KBa2TcO6 [P21/c]
functional: r2SCAN
effective mass of electrons: 1.50 m_e

orthorhombic MgCs2SiS4 [Fddd]
functional: r2SCAN+rVV10 shifted to the HSE06 gap
photon energy hν at the 1 per micron onset of direct absorption: 4.88 eV
computed onset energy in excess of the band gap E_g: 0.56 eV
photon energy hν at the 10 per micron onset of direct absorption: 5.26 eV
coefficient of direct absorption for 589 nm light: 0.00 per μm
photovoltaic efficiency limit of a 0.5 μm film from direct optical transitions: 0.0 %

monoclinic Al3Au3Ca [P2_1/m]
functional: r2SCAN
N(E_F) including spin-orbit coupling: 0.36 per eV per atom

tetragonal ZnIr2Ge [P4/mmm], 193Ir Mössbauer parameters
functional: r2SCAN
Ir Mössbauer isomer shift with respect to iridium metal: -1.37 mm/s